{"compound": "BaPt2Zn4", "space_group": "#136", "method": "DFT (r2SCAN)", "formation energy per atom [eV/atom]": -0.59}
{"compound": "C22H20Br2N4O6S2", "space_group": "P-1", "method": "r²SCAN+rVV10", "formation energy per atom [eV/atom]": -0.15}
{"compound": "HoNiAl2", "space_group": "#63", "method": "DFT (r2SCAN)", "formation energy per atom [eV/atom]": -0.69}
{"compound": "TlGdMnSe3", "space_group": "#63", "method": "r²SCAN+rVV10", "formation energy per atom [eV/atom]": -1.32}
{"compound": "LaCu5P3", "space_group": "Cmcm", "method": "DFT (r2SCAN)", "formation energy per atom [eV/atom]": -0.52}
{"compound": "KSrMnI5", "space_group": "#15", "method": "r²SCAN+U+rVV10", "formation energy per atom [eV/atom]": -1.42}
{"compound": "ZnCrO(AsO4)", "space_group": "Pnma", "method": "r²SCAN+U", "formation energy per atom [eV/atom]": -1.78}
{"compound": "K2GeSi3O9", "space_group": "#176", "method": "DFT (r2SCAN)", "formation energy per atom [eV/atom]": -2.66}